Simulation summary

We ran MACE-MPA-0 (machine-learned potential) on PbAl2HfO6 (P4/mmm, tetragonal) and found that its cell volume per atom is 10.5 Å³/atom.

We ran r²SCAN on GaAlP2 (Cm) and found that its cell volume per atom is 20.4 Å³/atom.

When FeCo6 (R-3m, rhombohedral) ((0001) biaxial strain, ε = +0.75%) is calculated with PET-OMat-S (machine-learned potential), the cell volume per atom is 11.1 Å³/atom.

We ran LDA on BaSrHf2O6 (P4/mmm, tetragonal) and found that its cell volume per atom is 13.7 Å³/atom.

When CeBrCl2 (Pm, monoclinic) is calculated with PET-OMat-S (machine-learned potential), the B0 is 28 GPa.

When CuZnSSe (P3m1, trigonal) ((10-10) biaxial strain, ε = -2%) is calculated with PBEsol, the density of states N(E) averaged over approximately EF ± 0.2 eV is 0.467 states/eV per atom and the average vF is 4.022 10⁵ m/s.

We ran HSE06 on wurtzite CuCl (-1% uniaxial deformation along [1-100]) and found that its theoretical lowest direct bandgap is 2.372 eV. Experimentally, unstrained CuCl (zincblende, F-43m) has a band gap of 3.43 eV (4.2 K, direct).

We ran LDA on thortveitite-type Mg2As2O7 and found that its theoretical lowest direct bandgap is 3.278 eV.